## monoclinic CrMnF4 in P21/c, (100) surface plane, top layer F, then Mn, from the bulk band edges
r²SCAN+U results
ionization energy: 4.55 eV

## cubic ScBiBa2O6 in Fm-3m, (311) surface plane, top layer half a plane of Bi, then BaO3, from the bulk band edges
DFT-HSE06 results
ionization energy: 5.95 eV

## monoclinic Ag3PO4 in C2/c, (11-1) surface plane, top layer half a plane of Ag, then O, from the bulk band edges
DFT-r2SCAN results
ionization energy: 5.76 eV

## monoclinic CaSi2O5, (10-1) surface plane, top layer half a plane of SiO2, then O, from the bulk band edges
DFT-r2SCAN results
ionization energy: 7.02 eV